Q: What does HSE06 give for a Pd substitutional on Ga in gallium monoarsenide (GaAs) (charge -1, spin 1, about C3v symmetry, nucleus: As with 4 Ga at 2.45 to 2.47 Å, 6.18 Å from the atom with the most spin, mean of 6 alike) (remark: the ground state is unsure; sensitive to the k-mesh; the isotropic part lacks core polarization; in a test radical the isotropic part was over 25% off the all-electron value)?
A: The ⁷⁵As principal hyperfine coupling constant of smallest magnitude is 14.5 MHz, the intermediate-magnitude principal value of the ⁷⁵As hyperfine tensor is 15.0 MHz and the largest-magnitude principal value of the ⁷⁵As hyperfine tensor is 32.3 MHz.